DFT results

cubic copper in Fm-3m, W_Cu–S_Cu defect pair, 108-site supercell, 3.96 Å apart, on lattice sites 3.57 Å apart, sharing no host neighbours by r²SCAN => change in relaxation volume upon pair formation 1.1 Å^3, maximum host-atom displacement 0.07 Å, W Bader charge 0.54 e, shortest W-Cu interatomic distance 2.55 Å, offset Δr(W) from the lattice site 0.05 Å, S Bader charge -0.72 e
cubic aluminum in Fm-3m, O_i–P_Al defect pair, 108-site cell, 2.70 Å separation, no common host neighbours, O with 3 Al neighbours by r²SCAN => change in relaxation volume upon pair formation 5.9 Å^3, maximum host-atom displacement 0.15 Å, O Bader charge -1.75 e, shortest O-Al interatomic distance 1.79 Å, P Bader charge -2.03 e, shortest P-Al interatomic distance 2.44 Å